Computed values

At the r²SCAN+D3(BJ) level, a freestanding sheet of VTe2H in R3m (1-layer) shows a cleavage energy of 0.45 J/m².